First-principles data

Crystal & System & Method & Remark & Charge state of lowest formation energy for E_F from E_v to E_c of 4H-SiC [e] \\
\hline
P on C's site near the interface of SiO2 on the polar faces of 4H-SiC & 3.8 Å into the 4H-SiC from interface 1, the Si face, (0001), of 4H-SiC against SiO2 & HSE06 & one site in one model; shallow levels aren't counted & 1 \\